ωB97M-V//ωB97X-D3(BJ) predicts that gaseous MnH(CO)3 (name: tricarbonylhydridomanganese) (remark: not checked against measurements; spin-contaminated) has an anion VDE of 1.91 eV.
ωB97M-V//ωB97X-D3(BJ) predicts that gaseous BCl(AsH3) (name: (arsine)chloroboron) (remark: not checked against measurements) has an E(neutral) − E(anion) at the rearranged anion geometry of 0.86 eV.
CCSD(T)//ωB97X-D3(BJ) predicts that gaseous PbOF2 (name: difluorooxolead) (remark: not checked against measurements; not a one-electron transition, so may not be a spectrum's first strong band) has an anion VDE of 4.76 eV.
B2GP-PLYP-D3(BJ)//ωB97X-D3(BJ) gives gaseous SiF4(NMe3) (name: tetrafluoro(trimethylamine)silicon) (remark: not checked against measurements; the ion is at best metastable) a VDE of the anion (dissociated into weakly bound fragments) of 1.56 eV.